BaIr2In3 (Cmcm) | r2SCAN+rVV10 | atomic volume: 23.1 Å3/atom
KCdAs (#129) | the relaxation of a second structure type (r2SCAN+rVV10) | theoretical Kohn–Sham gap change on transformation to the half-Heusler phase: -0.65 eV | volume difference of the half-Heusler phase relative to the original structure: 2.8 %